Computed values

When Ni10SnSb [C2/m] is calculated with PET-OMat-S (machine-learned potential), the polycrystalline transverse sound velocity is 2.621 km/s and the Debye temperature from elastic constants is 381.0 K. When MoCo4Rh2Ga [P4/mmm] is calculated with DFT (PBEsol), the polycrystalline transverse sound velocity is 3.537 km/s and the Debye temperature from elastic constants is 513.6 K.